ordered Hf0.75Zr0.25O2 (P2/m), neutral hafnium vacancy defect (site 1 of 2), 24-atom cell by PBEsol -> average outward relaxation of the first-neighbor shell around the defect 0.192 Å, maximum host-atom displacement 0.511 Å
GeSi2N4 (Pm), neutral nitrogen vacancy defect (site 2 of 8), 28-atom cell by LDA -> average outward relaxation of the first-neighbor shell around the defect -0.076 Å, maximum host-atom displacement 0.415 Å
Ta-V-Mn compound Ta2V3Mn (R-3m), neutral tantalum vacancy defect, 24-atom cell by PBEsol -> average outward relaxation of the first-neighbor shell around the defect -0.007 Å, maximum host-atom displacement 0.074 Å
Ta-In compound Ta6In5 (P63/mmc), neutral indium vacancy defect (next to 2 In and 6 Ta), 44-atom cell by PBE -> average outward relaxation of the first-neighbor shell around the defect -0.044 Å, maximum host-atom displacement 0.164 Å
Th-Cu compound Th2Cu (I4/mcm), neutral antisite copper on the thorium sublattice, 24-atom cell by r2SCAN -> average outward relaxation of the first-neighbor shell around the defect -0.060 Å, maximum host-atom displacement 0.200 Å
potassium zirconate (K2ZrO3) (Pnma), neutral oxygen vacancy defect (next to 2 Zr), 24-atom cell by r2SCAN -> average outward relaxation of the first-neighbor shell around the defect 0.068 Å, maximum host-atom displacement 0.104 Å
Zr3CN2 (I4/mmm), neutral zirconium vacancy defect (next to 4 C and 2 N), 30-atom cell by PBE -> average outward relaxation of the first-neighbor shell around the defect 0.079 Å, maximum host-atom displacement 0.119 Å
indium gallium phosphide (InGa5P6) (P1), neutral phosphorus vacancy defect (site 3 of 6), 24-atom cell by PBE -> average outward relaxation of the first-neighbor shell around the defect -0.116 Å, maximum host-atom displacement 0.493 Å
indium gallium aluminum nitride (In2GaAl5N8) (P3m1), neutral aluminum vacancy defect (site 5 of 5), 48-atom cell by PBE -> average outward relaxation of the first-neighbor shell around the defect 0.332 Å, maximum host-atom displacement 0.358 Å
rhombohedral Cr2Se3 (R-3), neutral Cr vacancy (site 1 of 3), 30-atom cell by PBE -> average outward relaxation of the first-neighbor shell around the defect 0.002 Å, maximum host-atom displacement 0.198 Å
lithium titanium sulfide (LiTi3S6) (P-3m1), neutral antisite lithium on the titanium sublattice (site 2 of 2), 30-atom cell by PBE+D3(BJ) -> average outward relaxation of the first-neighbor shell around the defect 0.035 Å, maximum host-atom displacement 0.199 Å
ordered WSe0.5Te1.5 (P3m1), neutral tellurium vacancy defect (site 3 of 3), 24-atom cell by rev-vdW-DF2 -> average outward relaxation of the first-neighbor shell around the defect -0.189 Å, maximum host-atom displacement 0.239 Å
Cd3Zn3S4Se2 (P3m1), neutral cadmium vacancy defect (site 3 of 3), 36-atom cell by PBEsol -> average outward relaxation of the first-neighbor shell around the defect -0.246 Å, maximum host-atom displacement 0.303 Å
Bi5SbTe6 (P3m1), neutral tellurium vacancy defect (site 3 of 6), 36-atom cell by PBE+D3(BJ) -> average outward relaxation of the first-neighbor shell around the defect -0.157 Å, maximum host-atom displacement 0.175 Å
Nb-W-Mo compound NbWMo (P3m1), neutral molybdenum vacancy defect, 27-atom cell by r2SCAN -> average outward relaxation of the first-neighbor shell around the defect -0.044 Å, maximum host-atom displacement 0.166 Å
silicon dioxide (SiO2) (Pna21), neutral oxygen vacancy defect (site 2 of 2), 24-atom cell by PBE -> average outward relaxation of the first-neighbor shell around the defect -0.308 Å, maximum host-atom displacement 0.579 Å